Computed values

Within r2SCAN+D4, In5N4P (R3m, no. 160) is found to have a N(E) within ~0.2 eV of EF of 0.063 states/eV per atom.
WCuPtNi (I-4m2, no. 119) was studied in DFT (PBEsol), where its intrinsic resistivity at 300 K equals 31.5 μΩ-cm.